Calculated properties

According to r2SCAN+rVV10, a free-standing (001) film of 6 cation layers cut from antipolar orthorhombic (Pbca) ZrO2 (indexed on a 10.1 × 5.3 × 5.1 Å cell, at +3% biaxial strain, bare) (remark: this method missed its lab check; it may have no barrier to the lower form; only metastable) has a Δd_1,2/d$_{bulk}$ (cation layers counted from the surface, average of both surfaces) of 1.4 %, a Δd_2,3/d$_{bulk}$ (cation layers counted from the surface, average of both surfaces) of 2.2 % and a Δd_3,4/d$_{bulk}$ (cation layers counted from the surface, average of both surfaces) of 2.0 %.
According to DFT-r2SCAN, F trapped at a vacancy of W in WC in P-6m2 (remark: not checked against measurements) has a log10 of the vacancy concentration per host atom required to trap 50% of the F at 100 °C of -47.4, a log10 of the vacancy concentration per host atom required to trap 50% of the F at 400 °C of -26.7 and a log10 of the vacancy concentration per host atom required to trap 50% of the F at 800 °C of -17.2.